DFT results

crystal; space group; theory; result
Cd2SnSiN4; #31; r2SCAN; net magnetic moment μ 0.00 μ_B/atom
barium cobalt arsenate (BaCo2(AsO4)2); #148; PBEsol+DMFT at 600 K with no U on the anions; "threshold energy hν for an absorption coefficient of 5 per μm (insulator, DMFT) 4.0 eV; DMFT-calculated linear absorption coefficient for 633 nm light 0.0 per μm; R(633 nm) from DMFT 11 %; energy gap of the paramagnetic state in the DFT+DMFT calculation of optical properties 2.0 eV; α_sol (200 nm insulator film, DMFT) 2 %"
Li3Cd8; #166; r2SCAN+rVV10; heat of formation -0.17 eV atom⁻¹
Li10BaMg2; #69; r2SCAN with the coupling to phonons; electronic heat capacity coefficient calculated with r2SCAN, after any correction for spin-orbit interaction 22.00 mJ/(mol K²)
RbSn3As3; #62; HSE06; calculated band-gap energy 0.99 eV
(011) ScAs5O14 surface; #62; r2SCAN; surface formation energy 0.49 J m⁻²
ScMoB4; #71; r2SCAN; "line resistivity at 8 nm linewidth and 300 K (square cross-section, r2SCAN with any spin-orbit coupling correction) 23.1 μΩ-cm; Drude relaxation time at 300 K (r2SCAN, with any spin-orbit correction) 10.1 fs; ρ_ph(77 K) from Ziman's formula (r2SCAN, with any SOC correction) 1.41 μΩ-cm; r2SCAN plasma energy including any spin-orbit correction 5.63 eV; phonon-limited TCR at 300 K (r2SCAN, including any SOC correction) 0.439 % per K; maximum-to-minimum directional resistivity ratio from r2SCAN with any spin-orbit coupling correction 2.10"
Y4HfN5; I4; the Boltzmann equation for a metal (on r2SCAN's electron-phonon coupling, with PBEsol's spin-orbit correction); "r2SCAN electron mean free path at 300 K, including any spin-orbit correction 11.1 nm; phonon-limited electrical resistivity at 300 K 22.88 μΩ-cm; line resistivity at 8 nm linewidth and 300 K (square cross-section, r2SCAN with any spin-orbit coupling correction) 41.3 μΩ-cm; Drude relaxation time at 300 K (r2SCAN, with any spin-orbit correction) 13.1 fs; maximum-to-minimum directional resistivity ratio from r2SCAN with any spin-orbit coupling correction 1.18; lowest principal value of ρ_e-ph at 300 K from r2SCAN with any correction for spin-orbit interaction 20.57 μΩ-cm"